Calculated properties

We ran a learned potential on copper gallium selenide (Cu3GaSe4) [I-42m] (pair: Cu Ga) and found that its lowest energy to swap two atoms with a machine-learned force field (MLFF-optimized cells, not reoptimized by DFT) is 0.09 eV and its MLIP energy of the most stable alternative ordering relative to the crystal (smallest cells, or any cell if clearly below the crystal, relaxed with the MLIP but not DFT) is -3 meV/atom.
We ran a learned potential on monoclinic double perovskite Sr2SmNbO6 (pair: Sm Sr) and found that its lowest energy to swap two atoms with a machine-learned force field (MLFF-optimized cells, not reoptimized by DFT) is 0.90 eV and its MLIP energy of the most stable alternative ordering relative to the crystal (smallest cells, or any cell if clearly below the crystal, relaxed with the MLIP but not DFT) is 38 meV/atom.